Computed values

Task: estimate the HSE06 result for BeCd6S3Te4 (#160) (under 4 GPa pressure).
Answer: computed energy gap 1.00 eV

Task: estimate the HSE06 result for Ag2AuSn4 (#12) (-3% biaxial strain parallel to (001)).
Answer: computed energy gap 0.00 eV

Q: What does HSE06 give for CsLa2O4Rb (#187)?
A: The computed energy gap is 4.47 eV.

Task: estimate the PBEsol+DMFT result for NbTa2W5 (#42).
Answer: computed energy gap 0.00 eV

Task: estimate the HSE06 result for Al2BeN4Si (#121).
Answer: computed energy gap 4.72 eV

Q: What does PBEsol+DMFT give for Pt2SSe5V (#156) (in the TaPt2SSe5 lattice)?
A: The computed energy gap is 0.00 eV.

Task: estimate the r2SCAN result for Sr3Ga2As4 (C2/c) (-0.8% biaxial strain in the (100) plane).
Answer: computed energy gap 1.09 eV

Task: estimate the LDA result for C2N5Nb4Ta3 (#160) (under 12 GPa pressure).
Answer: computed energy gap 0.00 eV